We ran DFT-LDA on the (100) PbCs₂Cl₂Br₂ surface (space group I4/mmm) (14.0 Å thin film) (remark: doubtful: it includes the strain energy of another functional's geometry) and found that its surface energy is 0.16 J/m².
We ran MEAM (force field) on the (100) surface of Pd3Cu7 (space group C2/m) (19.3 Å film) and found that its surface energy is 1.69 J/m².
We ran SevenNet-l3i5 (machine-learned potential) on the (11-20) surface of Li2CaAg2P2 (space group R-3m) (10.6 Å film) and found that its surface energy is 0.74 J/m².
We ran r2SCAN+rVV10 on the (010) AlGa₂BAs₄ surface (space group Cm) (9.6 Å thin film) and found that its surface energy is 0.82 J/m².
When the (112̄0) VTaHfC₂ surface (space group R3m) (9.3 Å thin film) is calculated with vdW-DF3-opt1 (remark: doubtful: it includes the strain energy of another functional's geometry), the surface energy is 3.36 J/m².
We ran r2SCAN meta-GGA on the (101̄0) InPdBa surface (space group P6̄2m) (13.4 Å thin film) (remark: doubtful: the cells may differ in a second way, such as a distortion that only some of them made, so their differences needn't come from the stated change) and found that its surface energy is 0.60 J/m².
When the (010) Sn₂AuLa₅ surface (space group Pbam) (12.8 Å thin film) is calculated with CHGNet 0.3.0 (machine-learned potential), the surface energy is 0.62 J/m².
When the (010) Bi₂NbCaO₈ surface (space group Cmmm) (7.1 Å thin film) is calculated with HSE06 hybrid DFT (remark: doubtful: it includes the strain energy of another functional's geometry), the surface energy is 0.43 J/m².
When the (101̄0) CoAuS₂ surface (space group R3̄m) (9.6 Å thin film) is calculated with WC (remark: doubtful: it includes the strain energy of another functional's geometry), the surface energy is 1.37 J/m².
We ran DFT (PBEsol) on the (112̄0) AuNi₂PtSc₄ surface (space group R3̄m) (4.6 Å thin film) and found that its surface energy is 1.31 J/m².
When the (101̄0) Al₃NiIr₂Y₃ surface (space group P6̄2m) (12.0 Å thin film) is calculated with MACE-MPA-0 (machine-learned potential), the surface energy is 1.36 J/m².
We ran r2SCAN meta-GGA on the (100) CoScBN surface (space group P4/nmm) (4.9 Å thin film) and found that its surface energy is 2.67 J/m².
When the (010) SnGaIrCa surface (space group Cmc2₁) (10.5 Å thin film) is calculated with PET-OMAD-S (machine-learned potential), the surface energy is 0.66 J/m².
When the (010) CrTi₅N₆ surface (space group C2/m) (8.9 Å thin film) is calculated with DFT (PBEsol) (remark: not the ground state), the surface energy is 2.84 J/m².
When the (010) surface of In2Al3As5 (space group Cm) (6.2 Å film) is calculated with mBEEF (remark: doubtful: it includes the strain energy of another functional's geometry), the surface energy is 0.72 J/m².
We ran r2SCAN+D4 on the (112̄0) MgS₂ surface (space group R3̄m) (3.9 Å thin film) (remark: doubtful: it includes the strain energy of another functional's geometry) and found that its surface energy is 0.62 J/m².
We ran MACE-MPA-0 (machine-learned potential) on the (101̄0) AlCu₃Ti₂ surface (space group P6₃/mmc) (8.5 Å thin film) and found that its surface energy is 1.71 J/m².
When the (010) Pt₃Fe₂ surface (space group Fdd2) (9.7 Å thin film) is calculated with MS-PBEl (remark: doubtful: it includes the strain energy of another functional's geometry), the surface energy is 1.88 J/m².
When the (110) ZnRhHf₂ surface (space group P4/mmm) (4.6 Å thin film) is calculated with r2SCAN meta-GGA, the surface energy is 1.81 J/m².
When the (010) surface of ScBi2S4Cl (space group C2/m) (9.8 Å film) is calculated with PET-OMat-S (machine-learned potential), the surface energy is 0.54 J/m².
When the (11-20) surface of BaTlAs (space group P3m1) (4.6 Å film) is calculated with DFT (PBEsol), the surface energy is 0.51 J/m².
When the (112̄0) HgAsP surface (space group R3m) (3.5 Å thin film) is calculated with optB88-vdW (remark: doubtful: it includes the strain energy of another functional's geometry), the surface energy is 0.50 J/m².
When the (100) surface of YNiAl2 (space group Cmmm) (10.4 Å film) is calculated with MACE-MPA-0 (machine-learned potential), the surface energy is 1.35 J/m².
When the (112̄0) ordered Mg₀.₅Cd₀.₅S surface (space group R3m) (6.1 Å thin film) is calculated with DFT (PBEsol), the surface energy is 0.55 J/m².